DFT results

Ga2MgPd2 (space group P4/mbm) by r²SCAN => permittivity at 633 nm (ε1) -7.0, permittivity at 633 nm (ε2) 18